First-principles data

formula & space group & system & theory & remark & γ$_{surf}$ [J m⁻²] & lab value \\
\hline
NiTiGe (1 0 0) surface & Pnma & d$_{slab}$ = 9.3 Å & PET-MAD-S 1.6 (machine-learned potential) & - & 2.40 & - \\
AgLi$_2$Cl$_3$ (0 1 0) surface & Immm & d$_{slab}$ = 5.2 Å & PBEsol & - & 0.16 & - \\
AuCuSn2 & Imm2 & (010) surface, 5.2 Å film & PET-OMat-S (machine-learned potential) & - & 0.83 & - \\
bcc Au (1 1 1) surface & - & d$_{slab}$ = 3.7 Å & PET-OMat-S (machine-learned potential) & - & 0.98 & Au (Fm-3m): mean surface energy 1.41 J/m² (at melting point, in vacuum, zero creep) \\
VTaO$_5$ (0 1 0) surface & P2$_1$/m & d$_{slab}$ = 7.4 Å & PBEsol & - & 0.58 & - \\
InAlPAs & R3m & (11-20) surface, 10.3 Å film & PBE & - & 0.52 & - \\
TiNb2CN2 & I4mm & (110) surface, 8.8 Å film & rev-vdW-DF2 & doubtful: it includes the strain energy of another functional's geometry & 1.71 & - \\
SnHfO$_4$ (0 1 0) surface & Cmmm & d$_{slab}$ = 10.3 Å & PBE & - & 1.21 & - \\
breithauptite (NiSb) & - & (10$\bar{1}$0) facet, d$_{slab}$ = 10.3 Å & PBE & - & 0.79 & - \\
WGeSi & Cmcm & (001) surface, 11.5 Å film & PBEsol & - & 2.22 & - \\
CoFe & Cmme & (110) surface, 9.1 Å film & PBEsol & - & 2.83 & - \\
Hg$_3$Cd$_2$Se$_2$Te$_3$ (0 1 0) surface & Cm & d$_{slab}$ = 6.9 Å & PBE & - & 0.17 & - \\
Ru2CoCuAl2 & Cmmm & (100) surface, 4.1 Å film & MACE-MPA-0 (machine-learned potential) & - & 2.06 & - \\
Rb2SiF6 & Fm-3m & (110) surface, 9.2 Å film & PBE & - & 0.17 & - \\
AcH$_2$ (1 1 1) surface & Fm$\bar{3}$m & d$_{slab}$ = 10.1 Å & LDA & doubtful: it includes the strain energy of another functional's geometry & 0.72 & - \\
HfGeTe$_4$ (1 1 0) surface & Cmc2$_1$ & d$_{slab}$ = 3.8 Å & PBE & - & 0.30 & - \\